Computed values

When ordered Ta0.5Nb0.5P in Imm2, orthorhombic is calculated with WC, the heat of formation is -1.1 eV atom⁻¹.

We ran GGA-PBE on Hf2ScKO6 in P4/mmm, tetragonal (remark: doubtful: it includes the strain energy of another functional's geometry) and found that its heat of formation is -2.9 eV atom⁻¹.

When ZrCrCN in Cm, monoclinic is calculated with MACE-MPA-0 (machine-learned potential), the heat of formation is -0.7 eV atom⁻¹.

We ran GGA-PBE on ordered W0.25Mo0.75N in P-3m1, trigonal and found that its heat of formation is -0.3 eV atom⁻¹.

We ran PBE+U on Mn4La8O17 in C2, monoclinic and found that its heat of formation is -3.3 eV atom⁻¹.

When CdCa2Sb in Amm2, orthorhombic is calculated with PET-OMAD-S (machine-learned potential), the heat of formation is -0.7 eV atom⁻¹.

When CrReO3F2 in P21/m, monoclinic is calculated with PBE+U, the heat of formation is -2.3 eV atom⁻¹.

We ran GGA-PBEsol on Mn3Sn in I4/mmm and found that its heat of formation is 0.1 eV atom⁻¹.

When TaSi5C3Ge3 in Cm is calculated with GGA-PBEsol, the heat of formation is 0.2 eV atom⁻¹.

When Ga3As2Sb in P3m1, trigonal is calculated with r²SCAN (remark: doubtful: it includes the strain energy of another functional's geometry), the heat of formation is -0.3 eV atom⁻¹.

We ran r²SCAN+D3(BJ) on AlB2N2P in P3m1, trigonal and found that its heat of formation is -0.7 eV atom⁻¹.

We ran PBE+D3(BJ) on SnLi4SiAs4 in Amm2, orthorhombic and found that its heat of formation is -0.1 eV atom⁻¹.